Task: estimate the HSE06 result for V_{Nb}× in K₃TiNb₂O₉ (P-3m1) (30-atom cell).
Answer: density of states within about 0.4 eV of the Fermi energy 0.249 states/eV per atom

Task: estimate the PET-OMAD-S (machine-learned potential) result for VWPd₄ (P4/mmm).
Answer: volume per atom 14 Å³/atom

Task: estimate the PBEsol result for YAgSe₂ (P-3m1).
Answer: formation enthalpy -1.2 eV/atom

Task: estimate the HSE06 result for V_{H}× in K₂CdAsH (P2₁/m) (30-atom cell) (remark: doubtful: the result may have an error that comes from the set-up or the analysis).
Answer: maximum site-projected spin moment 0.078 Bohr magnetons

Task: estimate the PBEsol result for NaHClBr (Cm).
Answer: bulk modulus 14 GPa

Q: What does PBEsol give for CaMg₅Se₆ (P31m)?
A: The formation enthalpy is -1.3 eV/atom.

Task: estimate the r2SCAN result for the (10-10) Sr₃AuIn₃Ge₂ surface (P-62m) (13.0 Å film).
Answer: electron work function 2.8 eV

Q: What does HSE06 give for the (110) Nb₅Mo₄Co surface (P4/mmm) (4.5 Å film)?
A: The electron work function is 4.4 eV.

Task: estimate the rVV10 result for an ultrathin sheet of Ca₂CdI₆ (C2/m) (3 layers).
Answer: electron affinity (EA) 4.3 eV

Q: What does PBEsol give for Zn_{Ru} in L21 NbRu₂Al (1 in 16)?
A: The density of states within about 0.4 eV of the Fermi energy is 0.205 states/eV per atom.

Q: What does PBEsol give for Mg₂Pt₅P₂ (P4/mmm)?
A: The bulk modulus is 182 GPa.

Q: What does rev-vdW-DF2 give for Au_{Ag} in Ba₃MgAg₂ (P4/mmm) (1 in 8) (remark: doubtful: it includes the strain energy of another functional's geometry)?
A: The substitutional energy is -0.9 eV.

Task: estimate the r2SCAN+SOC result for a neutral B interstitial in CaIn6Ga (P4/mmm) (32-atom cell, from the pure elements).
Answer: E_form 1.6 eV

Q: What does HSE06 give for an ultrathin sheet of At₂Br (remark: doubtful: the cell may not be fully relaxed)?
A: The electron affinity (EA) is 4.4 eV.

Q: What does SCAN+rVV10 give for vanadium on the Hf site in HfAsP (P4/nmm) (1 in 8)?
A: The density of states within about 0.4 eV of the Fermi energy is 0.306 states/eV per atom.

Q: What does r2SCAN give for V_{Se}× in MnNiSe₂O₈ (P-3m1) (36-atom cell) (remark: not the ground state; doubtful: the result may have an error that comes from the set-up or the analysis)?
A: The maximum site-projected spin moment is 3.312 Bohr magnetons.

Task: estimate the MACE-MPA-0 (machine-learned potential) result for the (0001) IrZnIn₂ surface (P6₃/mmc) (8.6 Å film).
Answer: E_surf 0.7 J/m²

Q: What does MS-B86bl give for a neutral Zn vacancy in Zn2TiO4 (Fd-3m) (28-atom cell)?
A: The total spin magnetic moment of the cell is 1.998 Bohr magnetons and the maximum site-projected spin moment is 0.132 Bohr magnetons.

Task: estimate the mBEEF result for the (100) surface of PtAl3 (Pnma) (13.7 Å film).
Answer: density of states within about 0.2 eV of the Fermi energy 0.348 states/eV per atom

Q: What does PBEsol give for Cd_{Sn} in YZnSn (P6₃/mmc) (1 in 12)?
A: The density of states within about 0.4 eV of the Fermi energy is 0.245 states/eV per atom.

Task: estimate the HSE06 result for the (11-20) RbNiBr₃ surface (P6₃/mmc) (7.2 Å film) (remark: not the ground state).
Answer: maximum site-projected spin moment 1.648 Bohr magnetons

Task: estimate the HSE06 result for the (11-20) surface of GdZnPO (R-3m) (3.9 Å film).
Answer: magnetic moment 1.8 μB/atom

Q: What does MACE-MPA-0 (machine-learned potential) give for RbAlSbH (R3m) (remark: without LO-TO splitting)?
A: The highest optical phonon frequency at Γ is 1496 1/cm.

Q: What does r2SCAN give for the (10-11) ZnGeO₃ ilmenite surface (8.2 Å film)?
A: The electron affinity (EA) is 5.0 eV.

Q: What does HSE06 give for HfTiPd (Pnma)?
A: The density of states within about 0.4 eV of the Fermi energy is 0.683 states/eV per atom.

Task: estimate the r2SCAN+SOC result for a neutral Pt vacancy in NbMo5Pt2 (P-4m2) (32-atom cell).
Answer: density of states within about 0.4 eV of the Fermi energy 0.974 states/eV per atom

Task: estimate the r2SCAN+rVV10 result for the (0001) VRh₃ surface (P6₃/mmc) (8.5 Å film).
Answer: E_surf 2.9 J/m²

Task: estimate the PBEsol result for Y2HfN3 (I4/mmm).
Answer: elastic stiffness coefficient c33 429.2 GPa, elastic stiffness coefficient c44 137.5 GPa, Voigt-Reuss-Hill Poisson ratio ν_VRH 0.204, longitudinal sound velocity vl (polycrystalline) 6.890 km s⁻¹, shear sound speed (polycrystalline) 4.200 km s⁻¹ and elastic-constant Debye temperature TD 584.7 K

Task: estimate the HSE06 result for V_{Nb}× (site 1 of 2) in HfTa₃Nb₂N₆ (P3m1) (48-atom cell).
Answer: density of states within about 0.4 eV of the Fermi energy 0.206 states/eV per atom

Task: estimate the r2SCAN result for Gaᵢ× in Ga₄AlP₃Sb₂ (Cm) (30-atom cell).
Answer: largest displacement magnitude among host-lattice atoms 0.223 Å

Task: estimate the rVV10 result for a neutral Sb vacancy in HSbS2 (P-1) (32-atom cell) (remark: doubtful: the moment doesn't fit the electron count, so bands are partly filled on this k-mesh).
Answer: total spin magnetic moment of the cell 0.775 Bohr magnetons and maximum site-projected spin moment 0.093 Bohr magnetons

Q: What does r2SCAN+SOC give for the (100) surface of AgAl (P4/mmm) (4.3 Å film)?
A: The density of states within about 0.2 eV of the Fermi energy is 0.357 states/eV per atom.